Q: What does HSE06 give for Rb3NbSeTe3 [R3m] (+1.2% biaxial strain in the (0001) plane)?
A: The computed VBM–CBM gap is 1.94 eV.

Task: estimate the HSE06 result for CsInO2 [R-3m].
Answer: computed VBM–CBM gap 3.62 eV

Q: What does r2SCAN-L give for PtIn2 [Fm-3m] (-1.2% biaxial strain in the (111) plane)?
A: The computed VBM–CBM gap is 0.00 eV.

Task: estimate the HSE06 result for PbSi7C2Ge6 [Imm2].
Answer: computed VBM–CBM gap 0.00 eV

Task: estimate the HSE06 result for ordered HfTa0.5Nb0.5N2 [P3m1].
Answer: computed VBM–CBM gap 0.00 eV

Q: What does HSE06 give for Ba2BO3Br [P-3m1]?
A: The computed VBM–CBM gap is 4.94 eV.

Q: What does r²SCAN give for KLuO2 [P63/mmc] (applied [1-100]–[11-20] shear of +4.5%)?
A: The computed VBM–CBM gap is 4.19 eV.

Task: estimate the r²SCAN result for TiMnAlGa [I4/mmm].
Answer: computed VBM–CBM gap 0.00 eV

Q: What does HSE06 give for In3Al2N4Sb [R3m]?
A: The computed VBM–CBM gap is 0.00 eV.

Task: estimate the HSE06 result for HfTaNbC3 [P-3m1].
Answer: computed VBM–CBM gap 0.00 eV

Q: What does DD-RSH-CAM+SOC give for LuBrI2 [P21/m]?
A: The computed VBM–CBM gap is 4.30 eV.

Q: What does r²SCAN give for MgZn5CdSe7 [Cm]?
A: The computed VBM–CBM gap is 1.83 eV.

In experiments on unstrained BP (zinc blende, F-43m), the band gap is 2.0 eV.
Task: estimate the PBEsol result for wurtzite BP (uniaxially strained by +2% along [11-20]).
Answer: computed VBM–CBM gap 0.65 eV

Task: estimate the r2SCAN50 result for Mg2ScNbO6 [R3].
Answer: computed VBM–CBM gap 8.86 eV

Q: What does r2SCAN+rVV10 give for BiAlS3 [P21/m]?
A: The computed VBM–CBM gap is 1.74 eV.

Q: What does DD-r2SCANH give for ordered In0.5Al0.5MoO4 [P-3m1] (+1% biaxial strain in (0001), no Poisson relaxation)?
A: The computed VBM–CBM gap is 5.31 eV.